Calculated properties

ordered SrZn1.5Cd0.5O3 [#5], using the Ba2Zn3CdO6 cell parameters by r²SCAN (remark: without LO-TO splitting) => top zone-centre optical mode 585 cm⁻¹